With LDA, we obtain for Pt$_{2}$Ti$_{2}$GeSi (space group P$\bar{4}$m2, tetragonal) an orientationally averaged effective hole mass (harmonic average) of 0.705 mₑ, a Voigt–Reuss–Hill shear modulus of 71.11 GPa, a Hill Young's modulus E$_{H}$ of 188.9 GPa, a C11 of 292.3 GPa and a C12 of 104.9 GPa.